{"compound": "Ti12SnBi3", "space_group": "Pmmm", "method": "DFT-r2SCAN", "nearest neighbours (Ti–Ti) [Å]": 2.60, "nearest neighbours (Ti–Sn) [Å]": 2.93, "nearest neighbours (Ti–Bi) [Å]": 2.96}